Calculated properties

PBEsol gives orthorhombic CrTaHfN$_3$ (space group Imm2) a DOS within ~0.2 eV of E$_F$ of 0.397 states/eV per atom, a spin polarization ratio near the Fermi energy of -4.49 % and a largest single-site spin moment (m$_{max}$) of 2.079 μB.

PBEsol gives orthorhombic ReCd$_2$C$_2$ (space group Imm2) a lattice parameter a of 2.919 angstrom, a unit cell dimension b of 8.571 angstrom, a length of lattice vector c of 7.373 angstrom, a density of 7.833 g cm⁻³ and an average nearest-neighbor distance of 2.143 angstrom.

PBEsol gives Mg2GeO2S2 (space group Cm) a heat of formation of -1.57 eV per atom.

PBEsol predicts that orthorhombic NiCoFeMn (space group Pmm2) (-0.8% (001) biaxial strain) has a total magnetic moment per atom of 0.91 μB/atom. In the lab, unstrained NiCoFeMn (fcc, Fm-3m) shows a saturation moment per atom of 0.19 μB (as-cast, not at 0 K).

PBE predicts that tetragonal In$_4$P$_3$As (space group P$\bar{4}$m2) has a heat of formation of -0.23 eV per atom.

r²SCAN gives hexagonal AlGaSc$_2$O$_6$ (space group P$\bar{6}$m2) (-3% biaxial (0001) strain at constant perpendicular cell length) a directionally averaged hole effective mass (harmonic mean) of 1.172 m₀.

PW91 predicts that tetragonal SnPbSr$_2$O$_6$ (space group P4/mmm) has a heat of formation of -1.89 eV per atom.

PBEsol predicts that rhombohedral NaLiClBr (space group R3m) has a static dielectric constant ε$_0$ of 9.2.